{"compound": "Fe₂PdCl₈", "space_group": "#12", "method": "r2SCAN+U+rVV10", "hole mass (at 22° from c) [m_e]": 15}
{"compound": "Ho₄N₂S₃", "space_group": "#12", "method": "DFT (r2SCAN)", "hole mass (at 9° from the normal to the ab plane) [m_e]": 0.33, "hole mass (along b) [m_e]": 1.2, "hole mass (at 9° from a) [m_e]": 3.6}